ordered Ba0.5Ca0.5Au [Amm2] by r2SCAN -> volume 30 Å³/atom
Dy2Co3Ga9 [Cmcm] by r2SCAN -> volume 15 Å³/atom
Ca2YFe3Sn2O12 [P1] by r2SCAN+U -> volume 13 Å³/atom
Cu2AuF8 [P-1] by r2SCAN+U+rVV10 -> volume 13 Å³/atom
Mg14InSn [P4/mmm] by r2SCAN -> volume 22 Å³/atom
Sr2TeSe5 [P21212] by r2SCAN+rVV10 -> volume 27 Å³/atom
Y4Ag3Au2 [P-3m1] by r2SCAN -> volume 23 Å³/atom
Ba5RhAu2O [Cmc2_1] by r2SCAN -> volume 34 Å³/atom
Fr2KGa9 [I-4m2] by r2SCAN -> volume 26 Å³/atom
Gd4CoCl5 [C2/m] by r2SCAN+rVV10 -> volume 27 Å³/atom
NiGa2CrO6 [C2/c] by r2SCAN+U -> volume 10 Å³/atom
MgCoSn4 [I4/mcm] by r2SCAN -> volume 22 Å³/atom
C16H16N2O5Zn [P-1] by r2SCAN+rVV10 -> volume 10 Å³/atom
BaZnIn2Al [I-4m2] by r2SCAN -> volume 26 Å³/atom
GdRh3C [Pm-3m] by r2SCAN -> volume 14 Å³/atom
YFeIr [Imma] by r2SCAN -> volume 17 Å³/atom